Q: What does r2SCAN on HSE06 geometries give for Tc on Zn's site in wurtzite ZnO (charge +1, spin 2, about Cs symmetry, nucleus: Zn with 4 O at 1.93 to 2.03 Å, 2.99 Å from the atom with the most spin, mean of 2 alike)?
A: The C<sub>Q</sub>(⁶⁷Zn) is 21.5 MHz and the spin density integrated over the atom's Voronoi cell is 0.007 electrons.

Task: estimate the DD-PBE0 on HSE06 geometries result for a beryllium–zinc defect pair (Be<sub>Al</sub>–Zn<sub>Al</sub>) in wurtzite AlN (charge -1, spin 1/2, about Cs symmetry, nucleus: Zn with 4 N at 1.96 to 2.24 Å, part of the defect, 2.24 Å from the atom with the most spin).
Answer: C<sub>Q</sub>(⁶⁷Zn) 50.6 MHz and spin density integrated over the atom's Voronoi cell 0.050 electrons

Task: estimate the DD-PBE0 on HSE06 geometries result for a scandium–zinc defect pair (Sc<sub>Ga</sub>–Zn<sub>Ga</sub>) in wurtzite GaN [P6<sub>3</sub>mc, hexagonal] (charge 0, spin 1/2, about Cs symmetry, nucleus: Zn with 4 N at 1.97 to 2.22 Å, part of the defect, 2.22 Å from the atom with the most spin).
Answer: C<sub>Q</sub>(⁶⁷Zn) 46.0 MHz and spin density integrated over the atom's Voronoi cell 0.038 electrons